Calculated properties

| Crystal | Space group | Case | Functional | Remark | Result | measured |
|---|---|---|---|---|---|---|
| RuCuAl4 | R-3m | (11-20) surface, 6.1 Å film | PBEsol | - | mean distance to the nearest neighbour 2.463 Å; distance between the film's outermost nuclei 4.257 Å; shortest distance between two atoms 2.437 Å | - |
| Sr2Cu2SiGe | Pmm2, no. 25 | neutral point defect Si_i, 24-atom cell, from the pure elements | revPBE+D3(BJ) | doubtful: it includes the strain energy of another functional's geometry | formation energy 0.48 eV | - |
| GaAl5N6 | Cm, no. 8 | neutral point defect V_N (site 6 of 6), 36-atom cell | PBE | - | calculated widest gap near the Fermi level 2.344 eV; calculated gap between filled and empty levels 0.098 eV | - |
| O3-potassium chromium disulfide | - | (11-20) facet, 3.6 Å film | PBEsol | - | work function 3.27 eV | - |
| TiCrSe2 | P-3m1 | (11-20) surface, 3.6 Å film | PBEsol | - | density of states at the Fermi level 0.773 states/eV per atom; spin polarisation near the Fermi level -17.04 %; largest spin moment on one atom 3.116 μB | - |
| PbO (plumbous oxide) | Pmn2_1, no. 31 | free-standing 2D crystal, 4 layers | HSE06@PBE | - | calculated band gap 2.72 eV | bulk PbO (α-PbO litharge, tetragonal, P4/nmm): band gap 1.92 eV |
| HfZrN2 | P-6m2 | - | LDA | - | lattice constant a 3.123 Å; lattice constant c 5.383 Å | - |
| In3Ga2P2As3 | R3m | (11-20) surface, 8.2 Å film | LDA | - | calculated band gap 1.18 eV | - |
| TiSi (titanium monosilicide) | Cmmm, no. 65 | (100) facet, 12.7 Å film | PBEsol | - | mean distance to the nearest neighbour 2.610 Å; distance between the film's outermost nuclei 10.90 Å; shortest distance between two atoms 2.589 Å | - |
| ordered Hg0.8Zn0.2S | R3m, no. 160 | (11-20) facet, 4.2 Å film | PBE | - | ionization energy 5.73 eV | - |
| ordered Cd0.5Zn0.5Te | P3m1, no. 156 | point defect Bi_Cd (site 1 of 3), 1 in 9 | PBE | doubtful: the moment doesn't fit the electron count, so bands are partly filled on this k-mesh | calculated widest gap near the Fermi level 0.744 eV; calculated gap between filled and empty levels 0.000 eV | - |
| ZnV2O6 (zinc metavanadate) | C2, no. 5 | point defect Ti_V, 1 in 8 | PBE | - | net spin moment of the cell 1 μB; largest spin moment on one atom 0.303 μB | - |